Calculations on zinc-blende-type AlN alloyed with Mg and Ti at cation fractions of 8.33% and 8.33%, respectively (fully relaxed, single Al₄₀Mg₄Ti₄N₄₈ SQS) with r2SCAN+rVV10 (remark: not checked against measurements) yield a lattice constant a of 4.410 Å.
With scalar-relativistic PBE0, we obtain for a two-atom system of uncharged Ar and W in free space (pair energy minus the sum of the isolated-atom energies, lowest state found) (remark: not checked against measurements) an interaction energy (0.3 Å apart) of 7714.8 eV, an interaction energy (0.35 Å apart) of 5155.4 eV, an interaction energy (0.4 Å apart) of 3558.6 eV, an interaction energy (0.45 Å apart) of 2500.3 eV, an interaction energy (0.5 Å apart) of 1793.0 eV and an interaction energy (0.6 Å apart) of 989.6 eV.
Calculations on the band of the Ge-H stretch of GeH bonded to Si (one mode per cell) at the reacting site after the step GeH3* → GeH* + H2(g) (at two bonded surface atoms (Si-GeH3 and Si-H)) on otherwise hydrogen-covered silicon (110) face (simulation cell of 1.3 nm²) with DFT (PBEsol) (remark: the product may have lower forms) yield a mean length of the stretching bonds of 1.592 Å.
Calculations on the step along [001] on the (110) surface of NiAl (Pm-3m) (unreconstructed, one layer high, from the vicinal (210) surface with terraces 6.1 Å wide, second lowest-energy edge termination in PBEsol at midway chemical potentials, whose least coordinated atom is Ni with 8 neighbours, with 0.5 fewer Al atoms per period than the crystal and its terraces would have, for the Al atom with 13 neighbours within 2.98 Å) with DFT (PBEsol) yield an outward displacement from the bulk site (normal to the vicinal surface) of 0.01 Å and a mean change in its bond lengths from the bulk of -0.4 %.
Calculations on H_i in a-In-Ga-O (In:Ga = 1:1) (E_F − E_CBM = 0, Δμ = 0 with respect to ½H₂) with DD-PBE0 (remark: a learned potential made the glass; not checked against measurements) yield a standard deviation over samples of the formation energy at the most stable site (charge +1) of 0.10 eV and a standard deviation over samples of the formation energy at the most stable site (charge -1, counting only the hydride at -1) of 0.17 eV.
With PBEsol on r2SCAN geometries, we obtain for an added Sn atom in a-SiO₂ (charge state q = +1, electron chemical potential at midgap, average over the cells' most stable sites) (remark: not checked against measurements; a learned potential made the glass) a solution energy (against bulk Sn) of 2.31 eV and a solution energy (against a free Sn atom) of -1.26 eV.
With transition-state theory on rev-vdW-DF2//r2SCAN+rVV10, we obtain for the reaction O-H* + Ru(acac)2(CO)2 → O-Ru(acac)(CO)2* + Hacac (Ru(acac)2(CO)2 = bis(acetylacetonato)dicarbonylruthenium) at a full inhibitor layer of acetic acid (bound by AcOH + OH* → C2H3O2* + H2O; 3.4 per nm²) on a-SiO₂ (4.1 OH/nm²) (in-plane cell area 1.45 nm², pressure of the gas 10 Pa) (remark: not checked against measurements; crowded by its periodic images; from a constrained structure, not a true saddle; one patch of a glass that a learned potential made; other bonds change too; the slab has a lower form; with estimated vibrations) a log10 of the net rate per site in s⁻¹, ignoring competing reactions (150 °C) of -20.6, a log10 of the net rate per site in s⁻¹, ignoring competing reactions (250 °C) of -17.5 and a log10 of the net rate per site in s⁻¹, ignoring competing reactions (350 °C) of -15.3.
Calculations on the gas-phase dissociative ionization e⁻ + SiH2(OtBu) → SiH2⁺ + OtBu + 2 e⁻ with PBE0-D3(BJ)//ωB97X-D3(BJ) (remark: not checked against measurements) yield a thermochemical threshold energy at 0 K of 12.74 eV.
With r2SCAN with HSE06 band edges, we obtain for As_Mg in B1 magnesium monoxide (growth conditions chosen to minimise the dopant's formation energy, chemical potentials of 0 eV (As) and -3.64 eV (Mg) referenced to the elements) (remark: not checked against measurements) a formation energy with Fermi level at valence band top (charge +2) of -2.60 eV, a formation energy with Fermi level at valence band top (charge +1) of -0.51 eV, a formation energy with Fermi level at valence band top (charge 0) of 4.86 eV, a formation energy with Fermi level at valence band top (charge -1) of 10.62 eV, a formation energy with Fermi level at valence band top (charge -2) of 16.52 eV and a formation energy with Fermi level in mid gap of 2.76 eV.
Calculations on H loss from SiH₂OCH(CH₂N(CH₃)₂)(CH₃)* to give SiHOCH(CH₂N(CH₃)₂)(CH₃)* + H* on the Cu(111) facet with RPBE//rev-vdW-DF2 (remark: not checked against measurements) yield a reaction energy (each species adsorbed separately) of -0.07 eV.
With transition-state theory on r2SCAN on r2SCAN+rVV10 geometries, we obtain for one CO2 molecule in organosilicate glass (SiCOH) with CH2 as a quarter of its bridges (modelled as Si32C16O48H32) (remark: not checked against measurements; the glass is a bond-switching model; may hold only below about 10^4 Pa; uncertain by an order of magnitude or more; a real film may be far more permeable; in some cells a lower path may be missing) a log10 of the permeability in mol/(m s Pa) (dilute gas, 25 °C, median over 5 cells) of -27.6.
Calculations on the gas-phase reaction Al(N(CH3)2)2(EtCp) → AlH(N(CH3)2)(EtCp) + CH3NCH2 with CCSD(T)//PBE0-D3(BJ) (remark: the same calculation in ωB97M-V missed its lab check on main-group barriers) yield an activation enthalpy at 298 K (one step) of 179.8 kJ/mol.
Calculations on the reaction CoCl2(CO)* → CoCl2(CO)(g) at the added Co atom (originally bonded to 3 Co) on Co(0001) surface with an adatom (cell area 1.31 nm²) with r2SCAN+rVV10 (remark: not checked against measurements; a state may be metastable; another spin state is close in energy) yield a desorption energy of the etch product of 4.26 eV.
Calculations on an Al atom (bonded to 4 O at 1.82 to 2.01 Å; 1.6 Å from the defect's centre; 1.9 Å into the amorphous Al2O3 from the interface) at an O vacancy (charge 0; 0.3 Å into the amorphous Al2O3 from the interface) in a stack of non-crystalline HfO₂ layer over a non-crystalline Al₂O₃ underlayer with PBEsol ΔSCF on HSE06 geometries (remark: atoms' shifts narrowly missed their lab check; one small model of the interface; the frozen core made Al's shifts 12% off in test molecules) yield a core-level Al 2p binding-energy shift (relative to the mean line inside the amorphous Al2O3 without the defect) of -0.55 eV, an initial-state part of the Al 2p shift (relative to the mean line inside the amorphous Al2O3 without the defect) of 0.22 eV and a final-state (screening) part of the Al 2p shift (relative to the mean line inside the amorphous Al2O3 without the defect) of -0.77 eV.
Calculations on polar orthorhombic (Pca21) Hf₀.₅Zr₀.₅O₂ with Ca on 3.12% of the cation sites and compensating vacancies on 1.56% of the O sites ((001)-oriented film at -1% biaxial strain, single Zr₁₆Hf₁₅CaO₆₃ special quasirandom structure) with r2SCAN+rVV10 yield a density of 8.097 g/cm³ and an effective polar phonon frequency of 313 cm-1.
With PBEsol ΔSCF on r2SCAN+rVV10 geometries, we obtain for a C atom (in C5H14AlO; bonded to H, O and 2 C) of reacted AlMe2(OiPr) (turned into C5H14AlO (with H from the slab, on O)) on O-terminated TiN(111) (1 ML of O on the sites of the next N layer, with H on one third of the O atoms) (adsorption density 1.08 nm⁻²) (remark: not checked against measurements; an idealized termination; other products may be lower; the hole is probably overscreened in this small cell) a core-level C 1s binding-energy shift (relative to C bonded to H, O and 2 C in gaseous AlMe2(OiPr), after adding the adsorbate-free surface's work function) of -0.53 eV.